Calculated properties

Task: estimate the DFT-LDA result for La$_2$AgAl$_7$ (P4mm, #99).
Answer: volume per atom 20.2 Å³/atom

Task: estimate the r²SCAN result for Cu$_3$AsTe$_2$Se$_2$ (C2, #5) (+3% uniaxial strain along [001]).
Answer: minimum optical phonon frequency ω$_{min}$ at the Γ point (imaginary modes negative) 57.23 cm-1

Q: What does GAM give for Mg$_4$MoTeO$_{10}$ (Amm2, #38)?
A: The m$_e$* is 3.45 m_0.

Q: What does GFN1-xTB (tight binding) give for Ag2PbI4 (C2/m) (remark: doubtful: it relaxed to a cell whose proportions differ from the given one's by over 8%)?
A: The bulk modulus is 25 GPa.